Calculated properties

crystal, method, result
SiF3CH3_ads on ruthenium (0001), rev-vdW-DF2, ΔE_ZPE upon adsorption 0 eV; Bader net charge Q_ads -0.08 e; work function change upon adsorption at one adsorbate per 1.02 nm² -0.26 eV; highest unscaled harmonic adsorbate frequency ω_max 3037 cm⁻¹
SiF(CH3)3 adsorbed on Mo(110), rev-vdW-DF2, ΔE_ZPE upon adsorption 0.01 eV; Bader net charge Q_ads -0.07 e; work function change upon adsorption at one adsorbate per 1.12 nm² -0.96 eV; highest unscaled harmonic adsorbate frequency ω_max 3024 cm⁻¹